formula, system, functional, remark, potential energy relative to the slab at rest and the projectile at infinity [eV]
H-passivated Si(111) (one H per top Si) after 7.8 per nm² of H-to-Cl exchange, "one impact of a neutral 50 eV Ar atom, straight down the normal, aimed 1.72 Å off the Cl atom sitting 2.1 Å above the top and 1.72 Å off the Si atom at the top, slab at 0 K, at the point of strongest force on the projectile", RPBE on r2SCAN geometries, "not checked against measurements; one trajectory, not a mean", 27.23
"chlorinated monoclinic HfO₂(1̄11) (2.3 terminal Cl nm⁻², 6.9 bridging Cl nm⁻²)", "one impact of a neutral 50 eV Ar atom, incident along the normal, aimed at a point 0.1 Å from the highest Hf atom, on a line that passes 0.10 Å from Hf at the top and 1.27 Å from O 1.5 Å below the top, slab at 0 K, at the moment of the greatest force on the projectile", RPBE on r2SCAN geometries, "not checked against measurements; one trajectory, not a mean", 40.14
amorphous InGaZnO₄ (bare surface), "one impact of a neutral 15 eV Ar atom, normal incidence, aimed 0.1 Å from the highest In atom, on a line passing 1.69 Å from O at the top and 0.10 Å from In 1.2 Å below the top, slab at 0 K, at the moment of greatest force on the projectile", r2SCAN+rVV10 on r2SCAN geometries, "not checked against measurements; one trajectory, not a mean; a learned potential made the glass", 10.58
a-Si₃N₄ with F and NH after structural rearrangement, "one impact of a neutral 50 eV Ar atom, 0° incidence, aimed 0.1 Å from the midpoint of the widest opening between the uppermost atoms, line of flight 0.24 Å from a H atom lying 1.7 Å beneath the top and 0.37 Å from a N atom lying 2.5 Å beneath the top, T_slab = 0 K, at the force maximum on the projectile", r²SCAN, "not checked against measurements; one trajectory, not a mean; a learned potential made the glass", 12.56
"Mo(110), with half a layer of O in threefold hollows (2×1)", "one impact of a neutral 25 eV Xe atom, incident along the normal, on a line that passes 0.97 Å from Mo 0.1 Å below the top and 1.70 Å from Mo at the top, slab at 0 K, at the moment of the greatest force on the projectile", PBEsol on r2SCAN geometries, "not checked against measurements; one trajectory, not a mean", 10.08
bare W(110), "one impact of a neutral 25 eV Xe atom, incident along the normal, aimed at a point 0.1 Å from the highest W atom, on a line that passes 0.10 Å from W at the top and 1.48 Å from W 2.1 Å below the top, slab at 0 K, at the moment of the greatest force on the projectile", r²SCAN, "not checked against measurements; one trajectory, not a mean", 16.15
clean MgO(100), "one impact of a neutral 15 eV Ar atom, incident along the normal, on a line that passes 1.09 Å from O at the top and 1.11 Å from Mg at the top, slab at 0 K, at the moment of the greatest force on the projectile", r²SCAN, "not checked against measurements; one trajectory, not a mean", 7.77
self-supported h-BN sheet one atomic layer thick, "one impact of a neutral 50 eV Ar atom, incident at 75° from the normal, on a line that passes 1.75 Å from N at the top and 1.78 Å from B at the top, slab at 0 K, at the moment of the greatest force on the projectile", HSE06 on r2SCAN geometries, "not checked against measurements; one trajectory, not a mean", 2.98
"α-quartz SiO₂(0001) with 9.7 geminal silanols per nm², after adding 2.8 HF per nm²", "one impact of a neutral 25 eV Ar atom, incident along the normal, on a line that passes 1.49 Å from H 2.4 Å above the top and 1.65 Å from O 1.6 Å above the top, slab at 0 K, at the moment of the greatest force on the projectile", PBEsol on r2SCAN geometries, "not checked against measurements; one trajectory, not a mean", 8.76
"initially bare TiN(100), after adding 8.4 Cl per nm²", "one impact of a neutral 50 eV Ar atom, 0° incidence, targeted 0.1 Å from the highest atom, which is Cl, passing 0.10 Å from Cl 2.2 Å over the top and 0.10 Å from Ti level with the top, 0 K slab, when the force on the projectile peaks", r²SCAN, "not checked against measurements; one trajectory, not a mean", 25.35
amorphous Al₂O₃ (bare surface), "one impact of a neutral 25 eV Ar atom, 0° incidence, aimed 0.1 Å from the midpoint of the widest opening between the uppermost atoms, line of flight 0.60 Å from an O atom lying 1.6 Å beneath the top and 1.78 Å from an Al atom lying 1.7 Å beneath the top, T_slab = 0 K, at the force maximum on the projectile", PBEsol on r2SCAN geometries, "not checked against measurements; one trajectory, not a mean; a learned potential made the glass", 7.97
free sheet of graphene, "one impact of a neutral 25 eV Ne atom, incident along the normal, aimed at a point 0.1 Å from the highest C atom, on a line that passes 0.10 Å from C at the top and 1.36 Å from C at the top, slab at 0 K, at the moment of the greatest force on the projectile", r2SCAN+rVV10 on r2SCAN geometries, "not checked against measurements; one trajectory, not a mean", 15.26